Calculations on RbNaTiO3 (C2/c, No. 15) with r2SCAN+rVV10 yield a phonon energy under which nine tenths of the ions' screening lies of 103 meV.